DFT results

Formula	Symmetry	System	Theory	Remark	Surface energy [J/m²]
Ti4CuAl3	R3m	(11-20) surface, 5.7 Å film	EAM (force field)	doubtful: the cells may differ in a second way, such as a distortion that only some of them made, so their differences needn't come from the stated change	1.32
(100) ZnSb2 surface	P43212	8.9 Å thick film	DFT (PBEsol)	-	0.48
(101) Sc5Co4Pd surface	P4/mmm	9.1 Å thick film	hybrid DFT (HSE06)	doubtful: it includes the strain energy of another functional's geometry	2.15
(0001) PtAu8Ag6 surface	R-3	11.6 Å thick film	r2SCAN+SOC	doubtful: it includes the strain energy of another functional's geometry	0.97
(10-10) La3BiSe2 surface	P-3m1	7.6 Å thick film	DFT-LDA	doubtful: it includes the strain energy of another functional's geometry	1.11
(010) Sr2PtZn surface	Amm2	8.9 Å thick film	hybrid DFT (HSE06)	doubtful: it includes the strain energy of another functional's geometry	0.57
(311) fluorite-type platinum dialuminide surface	-	7.1 Å thick film	MACE-MPA-0 (machine-learned potential)	-	1.50
PbCdSe2	P63mc	(10-10) surface, 11.0 Å film	PET-OMat-S (machine-learned potential)	-	0.12
(11-20) CoNiCu3 surface	R3m	7.4 Å thick film	MACE-MPA-0 (machine-learned potential)	-	1.90
Pb3CdSnTe5	Cm	(010) surface, 9.0 Å film	DFT (r2SCAN)	-	0.20
Ga3Al2P5	C2	(100) surface, 4.3 Å film	r2SCAN+D3(BJ)	doubtful: it includes the strain energy of another functional's geometry	1.70
(001) monoclinic lead selenate surface	-	3.5 Å thick film	hybrid DFT (HSE06)	-	0.21
LaIrAl3	I4mm	(100) surface, 4.3 Å film	LDA (VWN)	doubtful: it includes the strain energy of another functional's geometry	1.44
(010) Pb2Cd2S3Te surface	Cm	8.2 Å thick film	GAM	doubtful: it includes the strain energy of another functional's geometry	0.07
(11-20) NaLiBe2P2 surface	P-3m1	5.5 Å thick film	MS1	-	0.97
(10-10) Sc4Au3Sn surface	R-3m	4.2 Å thick film	DFT (PBEsol)	-	1.34
FrLuS2	P63/mmc	(11-20) surface, 4.0 Å film	DFT (PBEsol)	-	0.36
Pt2AuAg8	C2/m	(001) surface, 12.2 Å film	DFT (PBEsol)	-	1.62
(11-20) LaAuCu2 surface	R3m	4.3 Å thick film	hybrid DFT (HSE06)	doubtful: it includes the strain energy of another functional's geometry	1.02
TaRu3Co2Al4	Amm2	(010) surface, 6.3 Å film	PET-OMat-S (machine-learned potential)	-	2.21
(110) IrRhZnGa surface	F-43m	6.3 Å thick film	rev-vdW-DF2	doubtful: it includes the strain energy of another functional's geometry	1.94
(110) La5NS4 surface	I4/mmm	8.6 Å thick film	hybrid DFT (HSE06)	doubtful: it includes the strain energy of another functional's geometry	0.47
(100) Pb7S3Se4 surface	C2/m	8.6 Å thick film	DFT-LDA	doubtful: it includes the strain energy of another functional's geometry	0.54
(11-20) InAlAsSb surface	R3m	6.5 Å thick film	SevenNet-0+D3(BJ) (machine-learned potential)	-	0.58